According to HISS + transition-state theory with r2SCAN prefactors, interstitial H in amorphous In-Al-Zn oxide (In:Al:Zn = 3:1:2) (154-atom sample no. 2) (remark: a learned potential made the glass; the activation energy is too high, to judge by measurements on In-Ga-Zn oxides) has an effective activation energy of defect diffusion, charge state +1, 100 to 400 °C of 1.41 eV and an Arrhenius pre-exponential of the diffusivity as log10(D_0 in cm²/s), q = +1, T = 100–400 °C of -1.0.